DFT results

compound & case & theory & remark & result \\
\hline
Cu$_{2}$O(100) surface bearing 5.6 bridging OH groups per nm², representing the native oxide of copper & reaction O-[C6H11]* + Hf(NMe2)4 → O-Hf(NMe2)3* + [C6H11]NMe2 (Hf(NMe2)4 = tetrakis(dimethylamido)hafnium) at a full inhibitor layer of 3-hexyne (bound by hexyne + H* → C6H11*; 2.8 per nm²), less one molecule per cell,, supercell area 1.43 nm², p$_{gas}$ = 10 Pa & transition-state theory on HSE06-D3(BJ)//r2SCAN+rVV10 & not checked against measurements; an unconfirmed saddle; other bonds change too; the separated products may be too high; with estimated vibrations & lg(r$_{net}$ / s⁻¹) per site, competing pathways excluded, T = 150 °C -20.6; lg(r$_{net}$ / s⁻¹) per site, competing pathways excluded, T = 250 °C -17.9; lg(r$_{net}$ / s⁻¹) per site, competing pathways excluded, T = 350 °C -16.1 \\
a-SiO$_{2}$ with a surface OH coverage of 4.1 per nm² & reaction [C5H9O2]* + Ru(EtCp)2 → EtCp* + [C5H9O2]Ru(EtCp) (Ru(EtCp)2 = bis(ethylcyclopentadienyl)ruthenium) at a full inhibitor layer of pivalic acid (bound by tBuCOOH + OH* → C5H9O2* + H2O; 2.8 per nm²), supercell area 1.45 nm², p$_{gas}$ = 10 Pa & transition-state theory on HSE06-D3(BJ)//r2SCAN+rVV10 & not checked against measurements; from a constrained structure, not a true saddle; one patch of a glass that a learned potential made; the final products' energy is unknown; the slab has a lower form; with estimated vibrations & lg(r$_{net}$ / s⁻¹) per site, competing pathways excluded, T = 150 °C -56.4; lg(r$_{net}$ / s⁻¹) per site, competing pathways excluded, T = 250 °C -46.3; lg(r$_{net}$ / s⁻¹) per site, competing pathways excluded, T = 350 °C -39.3 \\
a-Al$_{2}$O$_{3}$ with a surface OH coverage of 7.2 per nm² & reaction triazole → C2H2N3* + H* (by N-H scission; triazole = 1,2,4-triazole), supercell area 1.11 nm², p$_{gas}$ = 10 Pa & transition-state theory on optB88-vdW//r2SCAN+rVV10 & r2SCAN+rVV10 missed its lab check on sticking probabilities; includes a surface proton's move; one patch of a glass that a learned potential made; other bonds change too; the product can fall back, so it assumes a further step that takes 1 s; the slab has a lower form; with estimated vibrations & lg(r$_{net}$ / s⁻¹) per site, competing pathways excluded, T = 150 °C -6.8; lg(r$_{net}$ / s⁻¹) per site, competing pathways excluded, T = 250 °C -5.8; lg(r$_{net}$ / s⁻¹) per site, competing pathways excluded, T = 350 °C -6.8; lg(r$_{net}$ / s⁻¹) per site, competing pathways excluded, T = 450 °C -7.8 \\
W(110) (clean surface) & reaction Hf(NEtMe)4 → C12H31HfN4* + H* (by C-H scission; Hf(NEtMe)4 = tetrakis(ethylmethylamido)hafnium) at a full inhibitor layer of acetic acid (bound by AcOH → C2H3O2* + ½ H2; 7.4 per nm²), supercell area 1.48 nm², p$_{gas}$ = 10 Pa & transition-state theory on r2SCAN+rVV10 & not checked against measurements; from a constrained structure, not a true saddle; the final products' energy is unknown; the inhibitors move aside, over an unknown barrier; with estimated vibrations & lg(r$_{net}$ / s⁻¹) per site, competing pathways excluded, T = 150 °C -41.7; lg(r$_{net}$ / s⁻¹) per site, competing pathways excluded, T = 250 °C -35.1; lg(r$_{net}$ / s⁻¹) per site, competing pathways excluded, T = 350 °C -30.6 \\
AlN(0001) with θ(NH$_{2}$) = 0.75 and θ(NH$_{3}$) = 0.25 per top-layer Al atom & reaction N-H* + HfI4 → N-HfI3* + HI, supercell area 1.00 nm², p$_{gas}$ = 10 Pa & transition-state theory on optB88-vdW//r2SCAN+rVV10 & r2SCAN+rVV10 missed its lab check on sticking probabilities; the adsorbed by-product has given its proton to another atom; the polar slab has an unscreened field & lg(r$_{net}$ / s⁻¹) per site, competing pathways excluded, T = 150 °C 4.0; lg(r$_{net}$ / s⁻¹) per site, competing pathways excluded, T = 250 °C 3.9; lg(r$_{net}$ / s⁻¹) per site, competing pathways excluded, T = 350 °C 3.9; lg(r$_{net}$ / s⁻¹) per site, competing pathways excluded, T = 450 °C 3.8 \\
Si(100)-(2×1), with one H on each dimer atom & reaction Si-H* + SiCl4 → Si-Cl* + SiHCl3, 1.18 nm² cell, gas at 10 Pa & transition-state theory on rev-vdW-DF2//r2SCAN+rVV10 & this method missed its lab check on sticking probabilities & lg(r$_{net}$ / s⁻¹) per site, competing pathways excluded, T = 150 °C -15.0; lg(r$_{net}$ / s⁻¹) per site, competing pathways excluded, T = 250 °C -12.1; lg(r$_{net}$ / s⁻¹) per site, competing pathways excluded, T = 350 °C -10.1; lg(r$_{net}$ / s⁻¹) per site, competing pathways excluded, T = 450 °C -8.6 \\
Cu(111) (clean surface) & reaction SiH3(NiPr2) → SiH2(NiPr2)* + H* (SiH3(NiPr2) = (diisopropylamino)silane), supercell area 0.88 nm², p$_{gas}$ = 10 Pa & transition-state theory on rev-vdW-DF2//r2SCAN+rVV10 & this method missed its lab check on sticking probabilities; assumes that the H is carried off; no saddle was found & lg(r$_{net}$ / s⁻¹) per site, competing pathways excluded, T = 150 °C 4.3; lg(r$_{net}$ / s⁻¹) per site, competing pathways excluded, T = 250 °C 4.3; lg(r$_{net}$ / s⁻¹) per site, competing pathways excluded, T = 350 °C 4.3; lg(r$_{net}$ / s⁻¹) per site, competing pathways excluded, T = 450 °C 4.2 \\
amorphous Si3N4 with 4.3 NH2 and 4.3 NH per nm² & reaction [C4H7O2]* + Ru(EtCp)2 → EtCp* + [C4H7O2]Ru(EtCp) (Ru(EtCp)2 = bis(ethylcyclopentadienyl)ruthenium) at a full inhibitor layer of butanoic acid (bound by nPrCOOH + NH2* → C4H7O2* + NH3; 4.3 per nm²), less one molecule per cell,, 1.16 nm² cell, gas at 10 Pa & transition-state theory on r2SCAN+rVV10 & not checked against measurements; from a constrained structure, not a true saddle; its edge-sharing tetrahedra may be unusually reactive; one patch of a glass that a learned potential made; the final products' energy is unknown; the slab has a lower form; with estimated vibrations & lg(r$_{net}$ / s⁻¹) per site, competing pathways excluded, T = 150 °C -56.0; lg(r$_{net}$ / s⁻¹) per site, competing pathways excluded, T = 250 °C -45.6; lg(r$_{net}$ / s⁻¹) per site, competing pathways excluded, T = 350 °C -38.5 \\
a-HfO$_{2}$ with a surface OH coverage of 6.7 per nm² & reaction [CH3O3S]* + HfCp(NMe2)3 → NMe2* + [CH3O3S]Hf(C5H5)(NMe2)2* (HfCp(NMe2)3 = (cyclopentadienyl)tris(dimethylamido)hafnium) at a full inhibitor layer of methanesulfonic acid (bound by MeSO3H + OH* → CH3SO3* + H2O; 4.2 per nm²), less one molecule per cell,, supercell area 1.19 nm², p$_{gas}$ = 10 Pa & transition-state theory on ωB97M-V//r2SCAN+rVV10 & not checked against measurements; from a constrained structure, not a true saddle; one patch of a glass that a learned potential made; the product can fall back, so it assumes a further step that takes 1 s; the reference layer relaxed to a lower form; with estimated vibrations & lg(r$_{net}$ / s⁻¹) per site, competing pathways excluded, T = 150 °C -16.3; lg(r$_{net}$ / s⁻¹) per site, competing pathways excluded, T = 250 °C -14.6; lg(r$_{net}$ / s⁻¹) per site, competing pathways excluded, T = 350 °C -14.7 \\
clean TiN(100) surface & reaction WF6 → WF5* + F* at a full inhibitor layer of bis(dimethylamino)dimethylsilane (bound by SiMe2(NMe2)2 → SiC4H12N* + C2H6N*; 1.1 per nm²), supercell area 1.78 nm², p$_{gas}$ = 10 Pa & transition-state theory on optB88-vdW//r2SCAN+rVV10 & not checked against measurements; with estimated vibrations & lg(r$_{net}$ / s⁻¹) per site, competing pathways excluded, T = 250 °C 4.1; lg(r$_{net}$ / s⁻¹) per site, competing pathways excluded, T = 400 °C 4.1; lg(r$_{net}$ / s⁻¹) per site, competing pathways excluded, T = 550 °C 4.0 \\
Mo(110) (clean surface) & reaction MoO2Cl2 → MoO2Cl* + Cl* at a full inhibitor layer of ethanol (bound by EtOH → C2H5O* + ½ H2; 5.9 per nm²), less one molecule per cell,, supercell area 1.54 nm², p$_{gas}$ = 10 Pa & transition-state theory on r2SCAN+rVV10 & not checked against measurements; an unconfirmed saddle; the product can fall back, so it assumes a further step that takes 1 s; the reference layer relaxed to a lower form; with estimated vibrations & lg(r$_{net}$ / s⁻¹) per site, competing pathways excluded, T = 250 °C 0.8; lg(r$_{net}$ / s⁻¹) per site, competing pathways excluded, T = 400 °C 0.6; lg(r$_{net}$ / s⁻¹) per site, competing pathways excluded, T = 550 °C 0.5 \\
Co(0001) (clean surface) & reaction Mo(C6H6)2 → C12H11Mo* + H* (by C-H scission), supercell area 0.84 nm², p$_{gas}$ = 10 Pa & transition-state theory on optB88-vdW//r2SCAN+rVV10 & r2SCAN+rVV10 missed its lab check on sticking probabilities; a higher saddle may lie on the way; a structure isn't fully relaxed; assumes that the H is carried off; crowded by its periodic images; the adsorbed molecule has a nearly broken bond & lg(r$_{net}$ / s⁻¹) per site, competing pathways excluded, T = 150 °C 2.2; lg(r$_{net}$ / s⁻¹) per site, competing pathways excluded, T = 250 °C 3.9; lg(r$_{net}$ / s⁻¹) per site, competing pathways excluded, T = 350 °C 4.1; lg(r$_{net}$ / s⁻¹) per site, competing pathways excluded, T = 450 °C 4.1 \\
Ru(0001) (clean surface) & reaction RuO4 → RuO3* + O* at a full inhibitor layer of butanethiol (bound by BuSH → C4H9S* + ½ H2; 5.7 per nm²), supercell area 1.57 nm², p$_{gas}$ = 10 Pa & transition-state theory on rev-vdW-DF2//r2SCAN+rVV10 & not checked against measurements; each molecule is taken to wait as the bound ion; from a constrained structure, not a true saddle; the adsorbed precursor is ionized, so this holds only at about one per cell; the inhibitors move aside, over an unknown barrier; the rate leaves out the wait in a deeper state, so may be far too fast; the top may be a constrained point on the way into the layer; with estimated vibrations & lg(r$_{net}$ / s⁻¹) per site, competing pathways excluded, T = 150 °C -7.1; lg(r$_{net}$ / s⁻¹) per site, competing pathways excluded, T = 250 °C -5.6; lg(r$_{net}$ / s⁻¹) per site, competing pathways excluded, T = 350 °C -4.6 \\
amorphous Si$_{2}$N$_{2}$O with surface coverages of 1.7 nm⁻² for NH$_{2}$, 3.4 nm⁻² for OH and 3.4 nm⁻² for NH & reaction N-H* + PH2(tBu) → N-PH2* + isobutane (PH2(tBu) = (tert-butyl)phosphine), supercell area 1.18 nm², p$_{gas}$ = 10 Pa & transition-state theory on HSE06-D3(BJ)//r2SCAN+rVV10 & r2SCAN+rVV10 missed its lab check on sticking probabilities; its edge-sharing tetrahedra may be unusually reactive; one patch of a glass that a learned potential made; the slab has a lower form; with estimated vibrations & lg(r$_{net}$ / s⁻¹) per site, competing pathways excluded, T = 150 °C -31.7; lg(r$_{net}$ / s⁻¹) per site, competing pathways excluded, T = 250 °C -25.7; lg(r$_{net}$ / s⁻¹) per site, competing pathways excluded, T = 350 °C -21.7; lg(r$_{net}$ / s⁻¹) per site, competing pathways excluded, T = 450 °C -18.7 \\
amorphous TiO2 with 4.1 OH per nm² & reaction O-H* + Hf(MeCp)2Me(OMe) → O-Hf(MeCp)2(OMe)* + CH4 (Hf(MeCp)2Me(OMe) = methoxo(methyl)bis(methylcyclopentadienyl)hafnium), 1.46 nm² cell, gas at 10 Pa & transition-state theory on r2SCAN+rVV10 & this method missed its lab check on sticking probabilities; one patch of a glass that a learned potential made & lg(r$_{net}$ / s⁻¹) per site, competing pathways excluded, T = 150 °C 4.1; lg(r$_{net}$ / s⁻¹) per site, competing pathways excluded, T = 250 °C 4.1; lg(r$_{net}$ / s⁻¹) per site, competing pathways excluded, T = 350 °C 3.9; lg(r$_{net}$ / s⁻¹) per site, competing pathways excluded, T = 450 °C 3.1 \\
W native oxide, modeled as a-WO$_{3}$ with 4.1 OH/nm² & reaction OH* + Hacac → acac* + H2O (Hacac = acetylacetone (enol)), supercell area 1.46 nm², p$_{gas}$ = 10 Pa & transition-state theory on HSE06-D3(BJ)//r2SCAN+rVV10 & r2SCAN+rVV10 missed its lab check on sticking probabilities; one patch of a glass that a learned potential made; other bonds change too; with estimated vibrations & lg(r$_{net}$ / s⁻¹) per site, competing pathways excluded, T = 150 °C -5.4; lg(r$_{net}$ / s⁻¹) per site, competing pathways excluded, T = 250 °C -4.7; lg(r$_{net}$ / s⁻¹) per site, competing pathways excluded, T = 350 °C -4.2; lg(r$_{net}$ / s⁻¹) per site, competing pathways excluded, T = 450 °C -3.8 \\